DFT results

Compound; Symmetry; System; Functional; Result; experimental value
Ga9 Sb7 Se9; P3; -; r2SCAN+D4; net magnetic moment μ 0.0 μ_B/atom; -
K3Sr2Ca2Bi3F20; Cmmm; (111) surface; r2SCAN meta-GGA; surface energy γ 0.5 J m-2; -
AlB2-type ThNi2; -; -; r2SCAN meta-GGA; "current spin polarisation (positive for majority spin) 0.00 %; minimum plasma frequency over all directions 4.53 eV; largest principal value of the plasma frequency tensor 4.79 eV; resistivity–MFP product 9.4 10⁻¹⁶ Ω m²; minimum ρλ over the transport axes 9.4 10⁻¹⁶ Ω m²; ρλ figure of merit along the least favorable axis 9.4 10⁻¹⁶ Ω m²"; -
Cu1 Ni3 Pt8; P-3m1; -; r2SCAN meta-GGA; enthalpy of formation -0.1 eV atom⁻¹; -
Co1 Cu2 Ga1 Sb2; I212121; -; r2SCAN+rVV10; mean atomic volume 17 Å3/atom; -
BiCu2SbS4; Pmn21; -; r2SCAN+rVV10; computed smallest valence-to-conduction band separation at the same k-point 1.06 eV; -
Li3Rh4AgCd4Sn4; P-43m; -; r2SCAN+rVV10; mean atomic volume 17 Å3/atom; -
As2 Li4 Mg1; R-3m; -; HSE06+D3; mean atomic volume 15 Å3/atom; -
C36 W35; Cm; -; r2SCAN meta-GGA; bulk modulus K 383 GPa; -
AgInGeS4; I-4; -; r2SCAN meta-GGA; bulk modulus K 34 GPa; -
(109)-oriented Co4 Fe3 Pd9 V2 surface; P4/mmm; -; r2SCAN meta-GGA; surface energy γ 2.0 J m-2; -
GaO; Pbca; (111) surface; r2SCAN meta-GGA; surface energy γ 1.2 J m-2; -
Bi16 Ge2 O49 Si10; P1; -; r2SCAN meta-GGA; "self-trapped hole (STH) level above Ev 3.10 eV; STH binding energy 1.43 eV"; -
Ba2 Li1 Mg4 O24 P4 Tl1 W2; C2; -; r2SCAN meta-GGA; bulk modulus K 77 GPa; -
O1 Zn1; P63/m; -; HSE06 hybrid DFT; enthalpy of formation -1.5 eV atom⁻¹; O1 Zn1 (wurtzite, P63mc): formation enthalpy -83.17 kcal/mol
Al5 C4 N5 Si4; Cmc21; -; r2SCAN+rVV10; enthalpy of formation -1.1 eV atom⁻¹; -